First-principles data

1. a-SiO2 (4.1 OH/nm²), C atom (in C3H10N, which has no bond to the surface; bonded to 3 H and N; one of 3 alike) of reacted NMe3 (turned into C3H10N (with H from the slab, with no bond to the surface)), adsorbate coverage of 0.69 per nm²: HSE06 ΔSCF on r2SCAN+rVV10 geometries (remark: not checked against measurements; one small patch, and a learned potential made the glass; the surface is metastable, as it has a lower form; other products may be lower) core-level C 1s binding-energy shift (relative to C bonded to 3 H and N in gaseous NMe3) 0.98 eV